[r2SCAN meta-GGA] GaAl5O9 [P-3, #147]: calculated band-gap energy = 6.04 eV
[r2SCAN meta-GGA] V6CN [P4_2nm, #102]: calculated band-gap energy = 0.00 eV